Simulation summary

r²SCAN gives Pd3Si4 in C2/m (+2% (001) biaxial strain, out-of-plane dimension fixed) an average nearest-neighbor distance ⟨d_NN⟩ of 2.466 angstrom, a d_min(Si–first shell) of 2.368 angstrom and a longest center-to-vertex distance in the Si coordination polyhedron of 2.795 angstrom.